At the HSE06 level, the (110) surface plane of MoPt$_{2}$Cu (No. 123) (5.8 Å film) (remark: doubtful: it includes the strain energy of another functional's geometry) shows a surface energy σ of 2.46 J/m^2.
At the PBEsol level, Ce2PtRh5B2 (I4/mmm) shows a net spin moment of 0.10 Bohr magnetons per atom.
At the PBEsol level, the (001) surface plane of Ca$_{4}$IrPt (No. 15) (10.5 Å film) shows a workfunction of 2.80 eV.
At the HSE12 level, the (100) surface plane of CuAl$_{2}$AsSe$_{2}$ (No. 119) (7.9 Å film) shows an ionization energy of 5.20 eV.